With r2SCAN, we obtain for SrSeF6 (space group R-3m, #166) a volume of 13.5 Å³ per atom.
With r2SCAN, we obtain for PtZr2Ge (space group P21/m, #11) a volume of 19.4 Å³ per atom.